Computed values

crystal; symmetry; method; lowest optical phonon at the zone centre (negative if imaginary) [cm⁻¹]
tetragonal Ni3CoGe2; No. 99; PET-OMat-S (machine-learned potential); 95.70